Formula & Space group & System & Theory & Result \\
\hline
monoclinic Zn2Al2InScO8 & Pm & - & SevenNet-l3i5 (machine-learned potential) & arithmetic mean of the Voigt and Reuss shear moduli 61.80 GPa; Hill-averaged Young's modulus 164.9 GPa; highest Γ-point phonon frequency of the simulation cell 656.0 cm-1; alloy formation enthalpy from the R3m parent compounds InAlZnO4 and ScAlZnO4 7.586 meV atom⁻¹ \\
tetragonal InLiO2(001) surface & - & 4.8 Å film & PBE & average nearest-neighbor distance ⟨d_NN⟩ 2.166 Å; geometric slab thickness excluding atomic radii 2.431 Å; shortest interatomic contact 2.149 Å \\
orthorhombic GaIn4P5(100) surface & Imm2 & 4.1 Å film & PBEsol & electron affinity χ 3.73 eV \\
monoclinic CdMgSe2O8 & C2/m & - & PBE+D3 & electron effective mass m* 0.41 mₑ \\